Calculated properties

The (010) surface of LuHOSe (P21/m) (5.8 Å film) was studied in AM05, where its E_vac − E_VBM equals 4.51 eV.

A sheet of In3Ga3S2Te4 (Cm) (3 layers) was studied in HSE06+D3, where its electron affinity χ equals 3.84 eV.

Within DFT (r2SCAN), a neutral Cu interstitial in ZrCuSn (P31m) (27-atom cell) is found to have a density of electronic states g(E) within roughly 0.4 eV on either side of the Fermi level of 0.466 states/eV per atom.

A (11-20)-oriented surface of Co2 P2 Zr1 (P-3m1) (thickness t = 7.3 Å) was studied in DFT (LDA) (remark: doubtful: it includes the strain energy of another functional's geometry), where its E_surf equals 2.28 J/m².

Ca4 Sn1 Te5 (I4/mmm) was studied in DFT (r2SCAN) (remark: doubtful: two programs disagree under PBEsol), where its k (589 nm) equals 3.200.

Within optB88-vdW, the (100) surface of AuCu2Zn (I-4m2) (5.6 Å film) (remark: doubtful: it includes the strain energy of another functional's geometry) is found to have an E_surf of 1.35 J/m².

A (110)-oriented surface of P1 Pd4 (I41/a) (thickness t = 7.2 Å) was studied in v2-sregTM, where its density of electronic states g(E) within roughly 0.2 eV on either side of the Fermi level equals 0.506 states/eV per atom.

Within LDA+U, Re substituting for Cu in triclinic CuWO4 (P-1) (1 in 4) (remark: not the ground state; doubtful: the moment doesn't fit the electron count, so bands are partly filled on this k-mesh) is found to have a cell spin magnetic moment of 3.405 Bohr magnetons and a largest local magnetic moment (spin contribution) of 1.683 Bohr magnetons.